{"formula": "bare TiN(100)", "case": "surface Ti atom (bonded to 5 N, and to Cl of the adsorbate; 0.1 Å below the adsorbate-free surface's top heavy atom; one of 2 alike) beside intact adsorbed SiCl2, coverage 0.86 per nm²", "xc": "RPBE ΔSCF on r2SCAN+rVV10 geometries", "remark": "its lab check passed, but had no case like this", "core-level Ti 2p3/2 binding-energy shift (relative to the substrate's own line) [eV]": 0.00}
{"formula": "bare C54-TiSi2(001)", "case": "surface Ti atom (bonded to 7 Si, and to N and Ti of the adsorbate; 0.2 Å above the adsorbate-free surface's top heavy atom) beside reacted Ti(NEtMe)4 (split into C9H24N3Ti (on Si and Ti) and C3H8N (on Ti)), coverage 0.64 per nm²", "xc": "r2SCAN ΔSCF on r2SCAN+rVV10 geometries", "remark": "its lab check passed, but had no case like this; the thin slab distorts; the surface is metastable, as it has a lower form; other products may be lower", "core-level Ti 2p3/2 binding-energy shift (relative to the substrate's own line) [eV]": 0.86, "initial-state part of the Ti 2p3/2 shift (relative to the substrate's own line) [eV]": 1.07, "final-state (screening) part of the Ti 2p3/2 shift (relative to the substrate's own line) [eV]": -0.21}
{"formula": "TiO2(001) (anatase, hydroxylated, terminal OH at 4.7 nm⁻²)", "case": "surface Ti atom (bonded to 6 O; 1.5 Å below the adsorbate-free surface's top heavy atom; one of 2 alike) beside intact adsorbed HfBr4, surface concentration Γ = 0.78 nm⁻²", "xc": "r2SCAN ΔSCF on r2SCAN+rVV10 geometries", "remark": "its lab check passed, but had no case like this; the real surface's full reconstruction is left out; less sure, as electrons probably drifted into a level that the hole pulls down; less sure for a transition metal in a compound", "core-level Ti 2p3/2 binding-energy shift (relative to the substrate's own line) [eV]": -0.37, "final-state (screening) part of the Ti 2p3/2 shift (relative to the substrate's own line) [eV]": 0.20}